Computed values

[HSE06 on r²SCAN geometries] P63mc 4H-SiC with 1.56% substitution of C by Tl (7.6×10²⁰ cm⁻³), neutral dopant in a periodic supercell, hexagonal site with 4 Si neighbors, undoped r2SCAN lattice parameters, 3m site symmetry, without SOC (remark: not checked against measurements; another form is close in energy, and other methods may prefer it): calculated mean energy of the lowest majority-spin Tl p level in the gap (above the valence band edge) = 1.27 eV, calculated bottom of the lowest majority-spin Tl p level in the gap (above the valence band edge) = 1.23 eV, calculated top of the lowest majority-spin Tl p level in the gap (above the valence band edge) = 1.31 eV, filling of the lowest majority-spin Tl p level in the gap = 100 %, share on Tl of the lowest majority-spin Tl p level in the gap = 32 %